Simulation summary

According to r2SCAN+rVV10, the reaction O-H* + HfCl4 → O-HfCl3* + HCl at a full inhibitor layer of p-toluidine (bound by toluidine + OH* → C7H8N* + H2O; 4.2 per nm²) on amorphous HfO2 with 6.7 OH per 100 Å² of surface (lateral cell area: 1.19 nm²) (remark: not checked against measurements; an unconfirmed saddle; one patch of a glass that a learned potential made; other bonds change too) has an energy of the transition state with respect to the separated reactants of 1.34 eV, an activation energy E_a referenced to the adsorbed state of 1.73 eV and a ΔE_TS = E_TS(with inhibitor) − E_TS(without inhibitor), best site on each surface of 2.99 eV. According to transition-state theory on rev-vdW-DF2//r2SCAN+rVV10, the reaction MoO2Cl2 → MoOCl2* + O* at a full inhibitor layer of butanethiol (bound by BuSH → C4H9S* + ½ H2; 6.1 per nm²), less one molecule per cell, on clean W(110) surface (in-plane cell area 1.48 nm², pressure of the gas 10 Pa) (remark: not checked against measurements; from a constrained structure, not a true saddle; the adsorbed precursor is ionized, so this holds only at about one per cell; the rate leaves out the wait in a deeper state, so may be far too fast; the reference layer relaxed to a lower form; the top may be a constrained point on the way into the layer; with estimated vibrations) has a log10(net TOF / s⁻¹) at 250 °C, without competing reactions of 3.1, a log10(net TOF / s⁻¹) at 400 °C, without competing reactions of 2.3 and a log10(net TOF / s⁻¹) at 550 °C, without competing reactions of 1.8. According to transition-state theory on r2SCAN+rVV10, the reaction HfCl4 → HfCl3* + Cl* at a full inhibitor layer of octylphosphonic acid (bound by OctPO3H2 → PC8H18O3* + ½ H2; 5.4 per nm²), less one molecule per cell, on clean Cu(111) surface (in-plane cell area 1.48 nm², pressure of the gas 10 Pa) (remark: not checked against measurements; from a constrained structure, not a true saddle; the inhibitors move aside, over an unknown barrier; the reference layer relaxed to a lower form; the top may be a constrained point on the way into the layer; with estimated vibrations) has a log10 of the pre-exponential factor for the reaction from the adsorbed state in s⁻¹ at 250 °C of 13.1 and a common logarithm of the forward reaction rate coefficient (per second, from the adsorbed state) at 250 °C of -0.1. At the transition-state theory on r2SCAN+rVV10 level, tetrakis(dimethylamido)hafnium adsorbed on a full inhibitor layer of (dimethylamino)dimethyl(octyl)silane (bound by SiMe2(nOct)(NMe2) + H* → SiC10H23* + C2H7N; 2.8 per nm²), less one molecule per cell, on amorphous SiO2 with 4.1 OH per 100 Å² of surface (lateral cell area: 1.45 nm²) (remark: not checked against measurements; a better pose may have been missed; one patch of a glass that a learned potential made; the reference layer relaxed to a lower form; the slab has a lower form; with estimated vibrations) shows an Arrhenius E_des for intact molecular desorption at 250 °C of 0.75 eV, a log10 of the pre-exponential for desorption of the adsorbed molecule without reaction, in s⁻¹, at 250 °C of 19.1, a log10 k_des (k_des in s⁻¹) for desorption of the intact molecule at 150 °C of 10.1, a log10 k_des (k_des in s⁻¹) for desorption of the intact molecule at 250 °C of 11.8 and a log10 k_des (k_des in s⁻¹) for desorption of the intact molecule at 350 °C of 13.0. According to transition-state theory on rev-vdW-DF2//r2SCAN+rVV10, the reaction Mo(CO)6 → Mo(CO)5* + CO* at a full inhibitor layer of bis(dimethylamino)dimethylsilane (bound by SiMe2(NMe2)2 → SiC4H12N* + C2H6N*; 1.1 per nm²) on bare TiN(100) (1.78 nm² cell, gas at 10 Pa) (remark: not checked against measurements; no saddle was found; the product can fall back, so it assumes a further step that takes 1 s; the products lie above the transition state; with estimated vibrations) has a log10(net TOF / s⁻¹) at 150 °C, without competing reactions of -15.5, a log10(net TOF / s⁻¹) at 250 °C, without competing reactions of -15.6 and a log10(net TOF / s⁻¹) at 350 °C, without competing reactions of -15.6. According to transition-state theory on optB88-vdW//r2SCAN+rVV10, the reaction MoOCl4 → MoCl4* + O* on Ru(0001), with a full layer of H in fcc hollows (1.01 nm² cell, gas at 10 Pa) (remark: r2SCAN+rVV10 missed its lab check on sticking probabilities; another reaction may be faster; crowded by its periodic images; the adsorbed molecule is an ion; the product can fall back, so it assumes a further step that takes 1 s; with estimated vibrations) has a log10(net TOF / s⁻¹) at 150 °C, without competing reactions of -15.0, a log10(net TOF / s⁻¹) at 250 °C, without competing reactions of -14.4, a log10(net TOF / s⁻¹) at 350 °C, without competing reactions of -14.0 and a log10(net TOF / s⁻¹) at 450 °C, without competing reactions of -13.7.